Calculated properties

Within GGA-PBE, the Al_P[0] defect (site 1 of 3) in tetragonal Al2Ga3InP6 (P-4m2, #115) (24-atom supercell, referenced to the pure elements) (remark: doubtful: it includes the strain energy of another functional's geometry) is found to have a defect formation energy of 3.6 eV.
Within PBE+D3(BJ), the V_Se[0] defect in hexagonal ZrSeTe (P-6m2, #187) (24-atom supercell, referenced to the pure elements) is found to have a defect formation energy of 2.1 eV.
The V_Hf[0] defect in trigonal TiZrHfN3 (P3m1, #156) (24-atom supercell, referenced to the pure elements) was studied in GGA-PBEsol, where its defect formation energy equals 3.4 eV.
The Zr_Sr[0] defect in cubic NbZrSrBaO6 (F-43m, #216) (40-atom supercell, referenced to the pure elements) was studied in GGA-PBE (remark: doubtful: it includes the strain energy of another functional's geometry), where its defect formation energy equals 5.6 eV.
Within GGA-PBEsol, a neutral Cu interstitial in rock-salt PbTe (Fm-3m) (32-atom cell, Te-rich) is found to have a defect formation energy of 0.8 eV.
The V_Tc[0] defect in tetragonal TcReO6 (P4/mmm, #123) (32-atom supercell, referenced to the pure elements) was studied in GGA-PBEsol (remark: doubtful), where its defect formation energy equals 10.7 eV.
Within SevenNet-0+D3(BJ) (machine-learned potential), the O_i[0] defect in rhombohedral Ga2InAlO6 (R3, #146) (40-atom supercell, referenced to the pure elements) is found to have a defect formation energy of 2.0 eV.
Within MACE-MPA-0 (machine-learned potential), the V_N[0] defect (site 3 of 3) in rhombohedral ordered Sc0.8In0.2N (R-3m, #166) (30-atom supercell, referenced to the pure elements) is found to have a defect formation energy of 3.6 eV.
Within r²SCAN, the V_Ge[0] defect (next to 2 Si and 2 Sn) in orthorhombic ordered Sn0.125Si0.375Ge0.5 (I2_12_12_1, #24) (32-atom supercell, referenced to the pure elements) (remark: doubtful: it includes the strain energy of another functional's geometry) is found to have a defect formation energy of 2.4 eV.
The V_Al[0] defect (next to 6 Al, 2 Cu, 2 Mo and 2 W) in tetragonal Al5CuMoW (P4/mmm, #123) (32-atom supercell, referenced to the pure elements) was studied in PET-MAD-S 1.6 (machine-learned potential), where its defect formation energy equals 2.6 eV.
A neutral Si vacancy (site 4 of 5) in Si5C4Ge (Cm) (30-atom cell, from the pure elements) was studied in GGA-PBEsol, where its defect formation energy equals 4.5 eV.
A neutral Ni-on-Si antisite (next to 2 Ir, 4 Ni and 6 Si) in IrNiSi2 (Pmm2) (32-atom cell, from the pure elements) was studied in GGA-PBEsol, where its defect formation energy equals 1.3 eV.
Within GGA-PBEsol, the Au_In[0] defect in tetragonal In2Ag9Au (P4/mmm, #123) (24-atom supercell, referenced to the pure elements) is found to have a defect formation energy of 0.0 eV.
Within r2SCAN+rVV10, the V_O[0] defect (site 3 of 4) in monoclinic ScLuSi2O7 (C2, #5) (33-atom supercell, referenced to the pure elements) (remark: doubtful: it includes the strain energy of another functional's geometry) is found to have a defect formation energy of 6.0 eV.
The Mo_Ti[0] defect in hexagonal MoTiS4 (P-6m2, #187) (24-atom supercell, referenced to the pure elements) was studied in PET-MAD-S 1.6 (machine-learned potential) (remark: doubtful: it includes the strain energy of another functional's geometry), where its defect formation energy equals 1.4 eV.
Within GGA-PBE, the K_i[0] defect in trigonal PdK2C2 (P-3m1, #164) (30-atom supercell, referenced to the pure elements) is found to have a defect formation energy of 0.9 eV.
Within r²SCAN, the S_Mo[0] defect in trigonal MoTiS3Se (P3m1, #156) (24-atom supercell, referenced to the pure elements) (remark: doubtful: it includes the strain energy of another functional's geometry) is found to have a defect formation energy of 6.1 eV.
Within DFT-LDA, a neutral Mo vacancy (next to 4 S and 2 Se) in Mo2SSe3 (Imm2) (24-atom cell, from the pure elements) (remark: doubtful: it includes the strain energy of another functional's geometry) is found to have a defect formation energy of 6.3 eV.
The Cd_Hg[0] defect (site 2 of 2) in trigonal Zn3Hg2CdTe6 (P3m1, #156) (36-atom supercell, referenced to the pure elements) was studied in r²SCAN (remark: doubtful: it includes the strain energy of another functional's geometry), where its defect formation energy equals -0.7 eV.
The V_P[0] defect in orthorhombic Al4PAs2Sb (Pmm2, #25) (32-atom supercell, referenced to the pure elements) was studied in revPBE+D3(BJ) (remark: doubtful: it includes the strain energy of another functional's geometry), where its defect formation energy equals 4.4 eV.
Within vdW-DF-C09, a neutral Si vacancy (site 4 of 4) in PbSi4C5 (R3m) (30-atom cell, from the pure elements) (remark: doubtful: it includes the strain energy of another functional's geometry) is found to have a defect formation energy of 7.6 eV.
The V_Si[0] defect (next to 1 Si and 3 Sn) in rhombohedral ordered Sn0.25Si0.75 (R-3m, #166) (32-atom host supercell, Si-rich regime) was studied in LAK (remark: doubtful: it includes the strain energy of another functional's geometry), where its defect formation energy equals 1.5 eV.
Within LAK, the V_O[0] defect (site 2 of 4) in orthorhombic SnHf2SiO8 (Cmm2, #35) (24-atom supercell, referenced to the pure elements) (remark: doubtful: it includes the strain energy of another functional's geometry) is found to have a defect formation energy of 5.4 eV.
Within rev-vdW-DF2, the V_W[0] defect (site 1 of 2) in rhombohedral tungsten carbide (WC) (R3m, #160) (28-atom host supercell, C-rich regime) is found to have a defect formation energy of 3.9 eV.
The Mo_i[0] defect in hexagonal MoSeTe (P6_3mc, #186) (24-atom supercell, referenced to the pure elements) was studied in MACE-MPA-0 (machine-learned potential) (remark: doubtful: it includes the strain energy of another functional's geometry), where its defect formation energy equals 2.3 eV.
Within DFT-LDA, the Cu_i[0] defect in gamma-aluminum hydride (48-atom host supercell, H-rich regime) (remark: doubtful: it includes the strain energy of another functional's geometry) is found to have a defect formation energy of 2.0 eV.
The V_P[0] defect (site 2 of 2) in monoclinic B3N2P (Cm, #8) (36-atom supercell, referenced to the pure elements) was studied in PBE+D3(BJ) (remark: doubtful: it includes the strain energy of another functional's geometry), where its defect formation energy equals 2.5 eV.
Within GGA-PBE, the Sb_P[0] defect in trigonal GaInPSb (P3m1, #156) (-2.4% biaxial epitaxial strain on (0001) (ordered-phase indexing), 36-atom simulation cell, elemental phases as reference) is found to have a defect formation energy of 0.7 eV.
Within SevenNet-l3i5 (machine-learned potential), the O_i[0] defect in hexagonal boron phosphide (BP) (P-6m2, #187) (36-atom host supercell, P-rich regime) (remark: doubtful: it includes the strain energy of another functional's geometry) is found to have a defect formation energy of -1.9 eV.
The Ge_Si[0] defect (site 1 of 2) in orthorhombic SnGeSi2O8 (Cmm2, #35) (24-atom supercell, referenced to the pure elements) was studied in r²SCAN (remark: doubtful: it includes the strain energy of another functional's geometry), where its defect formation energy equals 3.0 eV.
The Ti_Mo[0] defect (site 1 of 3) in trigonal Mo7TiN8 (P3m1, #156) (32-atom supercell, referenced to the pure elements) was studied in GGA-PBE, where its defect formation energy equals -2.3 eV.
The Se_Ge[0] defect in rhombohedral GeSc2Se2Te2 (R3m, #160) (28-atom supercell, referenced to the pure elements) was studied in rVV10, where its defect formation energy equals 0.8 eV.